{"compound": "CaGaH5", "space_group": "P2_1, No. 4", "system": "biaxially strained by +1% in the (001) plane", "method": "HSE06", "volume [Å³/atom]": 11}
{"compound": "Si3C2", "space_group": "Cm", "system": "-1.6% biaxial strain in the (001) plane", "method": "PBEsol", "volume [Å³/atom]": 12}
{"compound": "Ca2Zn4Si3Ge", "space_group": "Amm2, No. 38", "method": "r2SCAN", "volume [Å³/atom]": 18}
{"compound": "Cs2PbCl3I", "space_group": "I4mm, No. 107", "method": "r2SCAN", "volume [Å³/atom]": 42}
{"compound": "InAl3N3As", "space_group": "R3m, No. 160", "method": "r2SCAN", "volume [Å³/atom]": 14}
{"compound": "Ti5MoC3N3", "space_group": "P3m1", "method": "HISS", "volume [Å³/atom]": 10}
{"compound": "SrCaO4", "space_group": "C2, No. 5", "system": "biaxially strained by +3% in the (001) plane", "method": "LDA", "volume [Å³/atom]": 14}
{"compound": "Ca2AsPS6", "space_group": "R3, No. 146", "system": "biaxially strained by -0.5% in the (0001) plane", "method": "vdW-DF3-opt2", "volume [Å³/atom]": 24}
{"compound": "Mg2ZrCu", "space_group": "I4/mmm, No. 139", "method": "r2SCAN-L", "volume [Å³/atom]": 19}
{"compound": "OsGa3", "space_group": "P4_2/mnm, No. 136", "system": "biaxially strained by -2.4% in the (001) plane", "method": "PET-OMat-S (machine-learned potential)", "volume [Å³/atom]": 18}
{"compound": "HfZr2TiO8", "space_group": "I-42m, No. 121", "system": "biaxially strained by +1% in the (001) plane", "method": "r2SCAN", "volume [Å³/atom]": 11}
{"compound": "Pb2Fe2OS2F2", "space_group": "I4/mmm, No. 139", "system": "biaxially strained by -2% in the (001) plane", "method": "PET-OMat-S (machine-learned potential)", "volume [Å³/atom]": 17}
{"compound": "NbAu4", "space_group": "I4/m, No. 87", "method": "HSE06", "volume [Å³/atom]": 17}
{"compound": "Sn6SiGe3", "space_group": "R3m, No. 160", "method": "r2SCAN", "volume [Å³/atom]": 30}
{"compound": "LiZn2AlSe4", "space_group": "I-42m, No. 121", "method": "r2SCAN", "volume [Å³/atom]": 23}
{"compound": "CuPN2", "space_group": "I-42d, No. 122", "system": "uniaxial strain ∥ [110]: +0.75%", "method": "PET-OMat-S (machine-learned potential)", "volume [Å³/atom]": 10}